DFT results

Formula; Space group; Theory; Remark; Energy of mixing ΔE_mix (reference states: ScN and InN, both in space group F-43m) [meV/atom]
ordered Sc0.5In0.5N; P-4m2; PBE+D2; doubtful: it includes the strain energy of another functional's geometry; 18.01